Simulation summary

r2SCAN gives a neutral Si vacancy in CuAl2Si2O7F2 [Pnma] (Si-rich) a formation energy before relaxation of 15.47 eV. r2SCAN predicts that Ag2PF6 [C2/c] has an EFG asymmetry parameter η at the Ag site of 0.13. r2SCAN+rVV10 with HSE06 band edges gives MoSi2(101) (I4/mmm) on a ZnAs(001) (Pbca) substrate (remark: this method failed a lab check: a barrier's change between two metals on one substrate) a Schottky barrier to the conduction band of 0.63 eV and a Schottky barrier to the valence band of 0.27 eV. r2SCAN+SOC predicts that NiPd6Ag2 [Fmmm] has a Ni orbital magnetic moment (spin quantization axis along [1 −0.03 0.77]) of 0.075 Bohr magnetons and a Ni orbital magnetic moment (spin quantization axis along [1 −0.03 −0.15]) of 0.079 Bohr magnetons. r2SCAN+SOC gives Fe5Co3 [P4/mmm] an anisotropy constant K of -0.077 MJ/m³ and an E_MAE of -0.0055 meV per magnetic atom. r2SCAN+SOC gives Ti4VMn5 [P4/mmm] an anisotropy constant K of 0.0014 MJ/m³ and an E_MAE of 0.0002 meV per magnetic atom. r2SCAN predicts that the Mössbauer hyperfine parameters of 237Np in Rb2Rh2NpS6 [C2/m] has a Np IS vs. NpAl2 of -5 mm/s. r2SCAN predicts that Ba2AuGa7 [P-4m2] has a zz component of the Au electric-field-gradient tensor in its principal axis system of -9.05 ×10²¹ V/m² and an EFG asymmetry parameter η at the Au site of 0.00. r2SCAN predicts that PtAuSbO6 [C2/c] has an electron effective mass mn* (density of states) of 0.91 mₑ, an electron effective density of states (Nc) at 300 K of 2.2e+19 cm⁻³, an energy of the next conduction band above the lowest one of 0.91 eV, a mh of 2.1 mₑ, a hole density-of-states effective mass of 3.3 mₑ and an effective density of states for holes at T = 300 K of 1.5e+20 cm⁻³. r2SCAN predicts that Y3IrAu2 [P4/mmm] has a magnitude of the Au quadrupole coupling constant of 5.18 MHz and a max. NQR freq. (Au) of 2.59 MHz. r2SCAN gives Rh2IrPt2 [Immm] a zz component of the Rh electric-field-gradient tensor in its principal axis system of 0.24 ×10²¹ V/m², an EFG asymmetry parameter η at the Rh site of 0.66, a zz component of the Ir electric-field-gradient tensor in its principal axis system of -0.97 ×10²¹ V/m², an EFG asymmetry parameter η at the Ir site of 0.31, a magnitude of the Ir quadrupole coupling constant of 19.2 MHz and a max. NQR freq. (Ir) of 9.74 MHz. r2SCAN+U predicts that Na2CoF4 [Pbam] has an AFM–PM transition temperature TN of 2.2 K and a spin-wave velocity vsw (maximum) of 0.16 km/s. r2SCAN+rVV10 shifted to the HSE06 gap predicts that C36H34N2 [P-1] has an Abbe number (νd) of 5.7. r2SCAN predicts that bradleyite (Na3Mg(CO3)(PO4)) (T = 300 K) has a heat-capacity-weighted phonon–phonon linewidth in per cent of frequency of 3.7. r2SCAN with HSE06 band edges predicts that interstitial B in KBH4 [P42/nmc] (remark: further charges may be stable) has a (3+/+) thermodynamic transition level above the valence band edge of 1.12 eV, a (3+/+) thermodynamic transition level below the conduction band edge of 6.28 eV, a (+/0) thermodynamic transition level above the valence band edge of 4.04 eV, a (+/0) thermodynamic transition level below the conduction band edge of 3.36 eV, a (0/-) thermodynamic transition level above the valence band edge of 4.84 eV and a (0/-) thermodynamic transition level below the conduction band edge of 2.56 eV. r2SCAN gives Cs4IrO6 [R-3c] a magnitude of the spin contribution to the iridium magnetic moment in the presence of SOC of 0.17 Bohr magnetons and a total spin mag. moment incl. SO coupling of 0.50 μB per formula unit. r2SCAN gives Mg2Ge2As3P [C2] a √⟨u_a²⟩ of Mg at 298 K of 0.121 Å, a root mean square displacement (RMSD) of Mg along the crystallographic b axis at 298 K of 0.110 Å, a √⟨u_c²⟩ of Mg at 298 K of 0.110 Å, a √⟨u_a²⟩ of Ge at 298 K of 0.090 Å, a root mean square displacement (RMSD) of Ge along the crystallographic b axis at 298 K of 0.093 Å and a √⟨u_c²⟩ of Ge at 298 K of 0.094 Å. r2SCAN predicts that the Mössbauer hyperfine parameters of 193Ir in Y3RhIr2Zn2In [Amm2] has a Mössbauer quadrupole splitting of iridium of 3.69 mm/s, a zz component of the Ir electric-field-gradient tensor in its principal axis system of 23.9 ×10²¹ V/m² and an EFG asymmetry parameter η at the Ir site of 0.03. HSE06+SOC gives YNb3S6 [P6_3/mcm] an intrinsic Seebeck coefficient along the c axis at 900 K of -180 μV K⁻¹. r2SCAN+rVV10 gives Ba8Rh2N [C2/m] an avg. Bader charge (Ba) of 0.72 e, an avg. Bader charge (Rh) of -1.98 e and an avg. Bader charge (N) of -1.82 e. r2SCAN+SOC predicts that VFe2B4 [Immm] has an anisotropy constant K of 0.077 MJ/m³ and an E_MAE of 0.013 meV per magnetic atom. r2SCAN predicts that the Mössbauer hyperfine parameters of 197Au in HfAuZn3 [Pnma] has a Mössbauer quadrupole splitting of gold of 2.52 mm/s, a zz component of the Au electric-field-gradient tensor in its principal axis system of 22.1 ×10²¹ V/m² and an EFG asymmetry parameter η at the Au site of 0.68. r2SCAN predicts that V3Mn2Fe [P4/mmm] (remark: may be wrong, to judge by measurements) has a T_Curie of 2600 K, a mean-field ordering temperature of 3440 K, a paramagnetic Curie temperature θp of -6030 K, a magnon bandwidth W of 908 meV, a spin-wave stiffness of 11600 meV Å² and an exchange stiffness of 68 pJ/m. r2SCAN+SOC gives MnPd2Cu5 [Pbam] an anisotropy constant K of 0.0014 MJ/m³ and an E_MAE of 0.0009 meV per magnetic atom.